First-principles data

[DFT (PBEsol)] HfZrNb2O8 (space group Pmm2), biaxially strained by -0.5% in the (001) plane (remark: doubtful: the average over energy may be far from the value at the Fermi level itself, and can even change the other way): electronic density of states near the Fermi level (within about 0.4 eV) = 0.477 states/eV per atom
[BLYP] PdNi7Ge4Si4 (space group Pm): electronic density of states near the Fermi level (within about 0.4 eV) = 0.303 states/eV per atom
[DFT (PBEsol)] ordered Hf0.5Ti0.5O (space group P-6): electronic density of states near the Fermi level (within about 0.4 eV) = 0.159 states/eV per atom
[LAK] Au3InBi4 (space group P-3m1): electronic density of states near the Fermi level (within about 0.4 eV) = 0.394 states/eV per atom
[DFT (PBEsol)] CrS2 (chromium disulfide) (space group Fd-3m), ε_biax = +3% in the (001) plane, all other strains zero: electronic density of states near the Fermi level (within about 0.4 eV) = 0.687 states/eV per atom, spin polarization near the Fermi level = 79.46 %, largest on-site spin moment = 2.299 μ_B, elastic strain energy = 10.00 meV per atom, mean in-plane stress σ_∥ (positive = tensile) = 3.069 GPa
[r2SCAN meta-GGA] SnSi3C2Ge2 (space group P3m1): electronic density of states near the Fermi level (within about 0.4 eV) = 0.235 states/eV per atom
[WC] MoReS2Te2 (space group Imm2), biaxially strained by +2.4% in the (001) plane (remark: doubtful: the average over energy may be far from the value at the Fermi level itself, and can even change the other way): electronic density of states near the Fermi level (within about 0.4 eV) = 0.431 states/eV per atom
[PBE+D3(BJ)] Mo3TaS6Se2 (space group P3m1), -4.5% biaxial strain in the (0001) plane, other dimensions held: electronic density of states near the Fermi level (within about 0.4 eV) = 0.200 states/eV per atom, elastic strain energy = 67.46 meV per atom, mean in-plane stress σ_∥ (positive = tensile) = -14.24 GPa
[optB88-vdW] Pt5SSe6Te3 (space group P3m1): electronic density of states near the Fermi level (within about 0.4 eV) = 0.345 states/eV per atom
[DFT (PBE)] InS (indium(II) sulfide) (space group Fm-3m), constrained to the GdS lattice: electronic density of states near the Fermi level (within about 0.4 eV) = 0.424 states/eV per atom
[PBE+D3(BJ)] TaW3S7Se (space group P3m1): electronic density of states near the Fermi level (within about 0.4 eV) = 0.176 states/eV per atom
[LAK] In2HfWO7 (space group Cm): electronic density of states near the Fermi level (within about 0.4 eV) = 0.354 states/eV per atom